Simulation summary

Mg2PtSi(10-10) in P63/mmc, No. 194, film 3.7 angstroms in thickness by PET-OMat-S (machine-learned potential) -> γ_surf 1.17 J m⁻²
InAl2P3 in P3m1 by GW (G0W0 from PBE) -> computed E_gap 1.93 eV
PbGeC2 in P3m1, No. 156 by PET-MAD-S 1.6+D3(BJ) (machine-learned potential) -> elastic tensor component C44 64.68 GPa
InGaAlAs3 in Imm2, No. 44 by PBE0@PBE -> computed E_gap 1.61 eV
SnSSe in Pm, No. 6, two-dimensional structure, thickness 1 layer by PBE+D3(BJ) (remark: doubtful) -> electron effective mass 0.35 m_0
Al2B12CN13 in P1, No. 1, dopants on nearby sites by rVV10 (remark: doubtful: the reference from which the result counts may be unsound) -> pair interaction energy E_int (negative values indicate attraction) -1.126 eV
B1 RbF(001), film 16.8 angstroms in thickness by WC -> valence band maximum below the vacuum level 5.73 eV
GeAsSe, neutral Se vacancy in a sheet, 24-atom cell by HSE06 (remark: doubtful) -> valence band maximum below the vacuum level 6.19 eV